DFT results

| compound | space group | functional | result |
|---|---|---|---|
| ordered Cd<sub>0.25</sub>Hg<sub>0.75</sub>Te | Pmn2<sub>1</sub> | Stillinger-Weber (force field) | Hill shear modulus 15.70 GPa; polycrystalline Young's modulus (Hill) 41.92 GPa; Poisson's ratio ν<sub>H</sub> in the Hill approximation 0.335; polycrystalline longitudinal sound velocity 2.900 km s⁻¹; shear sound speed (polycrystalline) 1.444 km s⁻¹; elastic Debye temperature θ<sub>D</sub> 149.2 K |
| CsScHgF6 | P312 | PBEsol | Hill shear modulus 8.08 GPa; polycrystalline Young's modulus (Hill) 21.92 GPa; c<sub>11</sub> 51.45 GPa; c<sub>12</sub> 36.53 GPa |
| In<sub>2</sub>Sn<sub>2</sub>O<sub>7</sub> | C2/m | MACE-MPA-0 (machine-learned potential) | Hill shear modulus 32.52 GPa; polycrystalline Young's modulus (Hill) 86.81 GPa; frequency of the highest optical mode at Γ in the computed cell 820.3 cm⁻¹; Poisson's ratio ν<sub>H</sub> in the Hill approximation 0.335; polycrystalline longitudinal sound velocity 4.815 km s⁻¹; shear sound speed (polycrystalline) 2.400 km s⁻¹ |
| ordered Ag<sub>4</sub>Al<sub>0.5</sub>Ga<sub>2.5</sub> | Pm | PET-MAD-S 1.6 (machine-learned potential) | Hill shear modulus 18.92 GPa; polycrystalline Young's modulus (Hill) 52.47 GPa; frequency of the highest optical mode at Γ in the computed cell 257.1 cm⁻¹; energy relative to the composition-weighted average of Ag<sub>4</sub>Al<sub>3</sub> and Ag<sub>4</sub>Ga<sub>3</sub> in their R3m forms 1.118 meV/atom; Poisson's ratio ν<sub>H</sub> in the Hill approximation 0.387; polycrystalline longitudinal sound velocity 3.445 km s⁻¹ |
| HgZnCdSSe2 | P1 | HSE06 | Hill shear modulus 20.67 GPa; polycrystalline Young's modulus (Hill) 55.31 GPa; energy relative to the composition-weighted average of HgZn<sub>2</sub>SSe<sub>2</sub> and HgCd<sub>2</sub>SSe<sub>2</sub> in their Cm forms 0.439 meV/atom; Poisson's ratio ν<sub>H</sub> in the Hill approximation 0.338; polycrystalline longitudinal sound velocity 3.728 km s⁻¹; shear sound speed (polycrystalline) 1.844 km s⁻¹ |
| ordered Cs<sub>2</sub>Ba<sub>0.5</sub>Sr<sub>0.5</sub>CdAs<sub>2</sub> | I-42m | PBEsol | Hill shear modulus 10.32 GPa; polycrystalline Young's modulus (Hill) 26.76 GPa; frequency of the highest optical mode at Γ in the computed cell 185.1 cm⁻¹; energy relative to the composition-weighted average of Cs<sub>2</sub>SrCdAs<sub>2</sub> and Cs<sub>2</sub>BaCdAs<sub>2</sub> in their P-4m2 forms 1.444 meV/atom; Poisson's ratio ν<sub>H</sub> in the Hill approximation 0.297; polycrystalline longitudinal sound velocity 2.672 km s⁻¹ |
| antiperovskite Ti<sub>3</sub>TlC | - | MACE-MPA-0 (machine-learned potential) | Hill shear modulus 79.07 GPa; polycrystalline Young's modulus (Hill) 197.0 GPa; c<sub>11</sub> 227.5 GPa; c<sub>12</sub> 80.08 GPa; c<sub>44</sub> 82.85 GPa; Poisson's ratio ν<sub>H</sub> in the Hill approximation 0.246 |
| LaLu<sub>2</sub>NbO<sub>7</sub> | Cmcm | SevenNet-0 (machine-learned potential) | Hill shear modulus 72.11 GPa; polycrystalline Young's modulus (Hill) 183.1 GPa; frequency of the highest optical mode at Γ in the computed cell 806.7 cm⁻¹; Poisson's ratio ν<sub>H</sub> in the Hill approximation 0.269; polycrystalline longitudinal sound velocity 5.410 km s⁻¹; shear sound speed (polycrystalline) 3.040 km s⁻¹ |